Calculated properties

## CaRuAs2 [P4/nmm]
r2SCAN results
reflectivity for light of wavelength 450 nm: 42 %
reflectivity for light of wavelength 550 nm: 56 %
reflectivity for light of wavelength 633 nm: 55 %
reflectivity for light of wavelength 650 nm: 55 %

## TiUAlO₆ [P3̄1c]
r2SCAN+U results
calculated lowest direct bandgap: 2.35 eV
calculated fundamental gap including spin–orbit effects: 2.08 eV

## Mo₂AmNaO₈ [I4̄]
r2SCAN results
electron band mass: 22.00 mₑ

## C₁₂H₈Br₂O₄S₂ [C2/c]
r2SCAN+rVV10 results
calculated band gap: 2.12 eV

## SnGaIn₅ [Imma]
r2SCAN results
density of states at the Fermi level: 0.47 per eV per atom

## LiBr·2H₂O [P2₁/c]
r2SCAN+rVV10 shifted to the HSE06 gap results
direct absorption onset at α = 1 μm⁻¹: 5.80 eV
calculated absorption onset energy minus bandgap: 0.06 eV
direct absorption onset at α = 10 μm⁻¹: 6.44 eV
coefficient of direct absorption for 589 nm light: 0.00 per μm
ideal solar cell efficiency for a 0.5 μm thick absorber with direct absorption only: 0.0 %

## AuYSi₂ [Cmcm]
r2SCAN results
formation enthalpy: -0.59 eV per atom

## YBe₂B₅O₁₁ [Pna2₁]
r2SCAN results
nearest-neighbour bond length d(B–O): 1.34 Å
nearest-neighbour bond length d(Be–O): 1.59 Å
nearest-neighbour bond length d(Y–O): 2.28 Å

## Ga₂PtRh₃ [Pmc2₁]
r2SCAN results
absorption cross section per unit volume of a small sphere in water from 400 to 700 nm: 15 μm²/μm³
absorption cross section per unit volume of a small sphere in water from 700 to 1350 nm: 3.5 μm²/μm³

## VCeO₄F [C2/m]
r2SCAN results
per-atom electron population of the occupied Ce(5d) states: 1.3
centroid of the occupied Ce 5d PDOS (E_VBM = 0): -3.21 eV
per-atom electron population of the occupied Ce(4f) states: 0.8
centroid of the occupied Ce 4f PDOS (E_VBM = 0): -1.84 eV
per-atom electron population of the occupied V(3d) states: 2.9
centroid of the occupied V 3d PDOS (E_VBM = 0): -3.03 eV

## MoK₂F₆ [P3̄m1]
r2SCAN+U results
calculated band gap: 1.79 eV

## NpCrIn₂O₈ [Cmmm]
r2SCAN results
formation enthalpy: -2.26 eV per atom